DFT results

formula & symmetry & case & method & remark & result \\
\hline
ferroelectric orthorhombic hafnium oxide & - & substitutional Ta on the Hf site complexed with substitutional C on the O site (Ta(Hf)–C(O)), charge 0, spin 1/2, on the O site with 3 Hf at a mean 2.10 Å, about C1 symmetry, nucleus: Ta with 1 C at 1.96 Å and 6 O at 2.04 to 2.25 Å, part of the defect, 1.96 Å from the atom with the most spin & DD-PBE0 on HSE06 geometries & this charge is never the stable one; the electron may be partly the host's own & net spin on the atom (in its Voronoi cell) 0.077 electrons \\
zircon-type hafnium silicate & - & substitutional Ni on the Hf site (Ni(Hf)), charge 0, spin 1, about C1 symmetry, nucleus: Si with 4 O at 1.61 to 1.64 Å, 3.58 Å from the atom with the most spin & DD-PBE0 on HSE06 geometries & - & net spin on the atom (in its Voronoi cell) 0.003 electrons \\
hexagonal lanthanum oxide & - & vacancy on the O sublattice complexed with substitutional F on the O site (V(O)–F(O)), charge -3, spin 1, on the O site with 6 La at a mean 2.73 Å and the O site with 4 La at a mean 2.39 Å, about C1 symmetry, nucleus: La with 6 O at 2.41 to 2.94 Å, 3.71 Å from the atom with the most spin & HSE06 & the ground state is unsure & net spin on the atom (in its Voronoi cell) 0.109 electrons; net p spin on the atom (in its PAW sphere) 0.005 electrons; net d spin on the atom (in its PAW sphere) 0.042 electrons; net f spin on the atom (in its PAW sphere) 0.006 electrons \\
c-silicon & - & substitutional Ag impurity (Ag(Si)), charge +1, spin 1, about Cs symmetry, nucleus: Si with 4 Si at 2.35 to 2.38 Å, 6.75 Å from the atom with the most spin, mean of 2 alike & HSE06 & the ground state is unsure & net spin on the atom (in its Voronoi cell) 0.022 electrons; net s spin on the atom (in its PAW sphere) 0.002 electrons; net p spin on the atom (in its PAW sphere) 0.009 electrons; net d spin on the atom (in its PAW sphere) 0.001 electrons \\
4H-SiC & P63mc & Ga on Si's site next to interstitial O, 4H polytype, charge 0, spin 1/2, on the quasi-cubic site of Si, about Cs symmetry, nucleus: C with 1 O at 1.35 Å and 2 Si at 1.81 Å, with the most spin & r2SCAN on HSE06 geometries & - & net spin on the atom (in its Voronoi cell) 0.660 electrons \\
HZO (HfZrO4) & Pc, monoclinic & substitutional Ta on the Hf site complexed with substitutional Mg on the Hf site (Ta(Hf)–Mg(Hf)), polar orthorhombic phase, Hf and Zr in alternate (001) planes, charge -2, spin 1/2, about C1 symmetry, nucleus: Zr with 7 O at 2.04 to 2.27 Å, 3.41 Å from the atom with the most spin & DD-PBE0 on HSE06 geometries & - & net spin on the atom (in its Voronoi cell) 0.013 electrons \\
wurtzite aluminum nitride & - & substitutional C on the N site complexed with substitutional C on the N site (C(N)–C(N)), charge +3, spin 1/2, about Cs symmetry, nucleus: Al with 3 N at 1.81 to 2.19 Å, 2 C at 1.93 to 2.24 Å and 2 Al at 2.61 Å, 2.24 Å from the atom with the most spin & PBEsol on HSE06 geometries & - & net spin on the atom (in its Voronoi cell) 0.104 electrons \\
diamond-cubic germanium & - & substitutional Co impurity (Co(Ge)), at the measured lattice, charge -1, spin 1, about C3v symmetry, nucleus: Ge with 4 Ge at 2.44 to 2.46 Å, 3.98 Å from the atom with the most spin, mean of 6 alike & DD-PBE0 on HSE06 geometries & a mean over unlike nuclei or directions; sensitive to the k-mesh & net spin on the atom (in its Voronoi cell) 0.020 electrons \\
Si2N2O & Cmc21 & Co on Si's site, charge -2, spin 3/2, about C1 symmetry, nucleus: Si with 1 O at 1.64 Å and 3 N at 1.64 to 1.74 Å, 2.98 Å from the atom with the most spin & PBEsol on HSE06 geometries & - & net spin on the atom (in its Voronoi cell) 0.009 electrons \\
hexagonal gallium nitride & - & substitutional P on the N site complexed with substitutional B on the Ga site (P(N)–B(Ga)), charge +1, spin 1/2, about Cs symmetry, nucleus: P with 1 B at 2.15 Å and 3 Ga at 2.25 to 2.26 Å, part of the defect and with the most spin & PBEsol on HSE06 geometries & this charge is never the stable one & net spin on the atom (in its Voronoi cell) 0.253 electrons \\
alpha-quartz SiO2 & P3221 & C on Si's site next to Hf on Si's site, charge +1, spin 1/2, about C1 symmetry, nucleus: C with 3 O at 1.25 to 1.30 Å, part of the defect, 2.6 Å from the atom with the most spin & r2SCAN on HSE06 geometries & - & net spin on the atom (in its Voronoi cell) 0.001 electrons \\
carbon (C) & Fd-3m, cubic & substitutional Hg impurity (Hg(C)), charge 0, spin 1, about C2v symmetry, nucleus: C with 4 C at 1.52 to 1.55 Å, 2.28 Å from the atom with the most spin, mean of 6 alike & r2SCAN on HSE06 geometries & - & net spin on the atom (in its Voronoi cell) 0.035 electrons \\
zinc-blende SiGe & - & H interstitial defect complexed with substitutional Ga on the Si site (H(i)–Ga(Si)), an ordered alloy, charge -1, spin 1/2, about Cs symmetry, nucleus: Ge with 1 H at 1.72 Å, 2 Si at 2.36 Å and 1 Ga at 2.40 Å, 3.29 Å from the atom with the most spin & HSE06 & this charge is never the stable one; probably depends on the cell's size & net spin on the atom (in its Voronoi cell) 0.134 electrons; net s spin on the atom (in its PAW sphere) 0.010 electrons; net p spin on the atom (in its PAW sphere) 0.086 electrons \\
β-silicon nitride & P6_3/m, hexagonal & substitutional Sc on the Si site (Sc(Si)), charge 0, spin 1/2, about Cs symmetry, nucleus: Si with 4 N at 1.73 to 1.75 Å, 3.33 Å from the atom with the most spin, mean of 4 alike & PBEsol on HSE06 geometries & - & net spin on the atom (in its Voronoi cell) 0.001 electrons \\
α-alumina & - & substitutional Zr on the Al site complexed with substitutional F on the O site (Zr(Al)–F(O)), charge +1, spin 1/2, about C1 symmetry, nucleus: Zr with 5 O at 1.99 to 2.16 Å and 1 F at 2.12 Å, part of the defect and with the most spin & DD-PBE0 on HSE06 geometries & - & net spin on the atom (in its Voronoi cell) 0.685 electrons \\
monoclinic ZrO2 & P21/c & Mg on Zr's site next to Ta on Zr's site, charge -2, spin 1/2, about C1 symmetry, nucleus: Zr with 7 O at 1.98 to 2.37 Å, 3.87 Å from the atom with the most spin & r2SCAN on HSE06 geometries & - & net spin on the atom (in its Voronoi cell) 0.042 electrons \\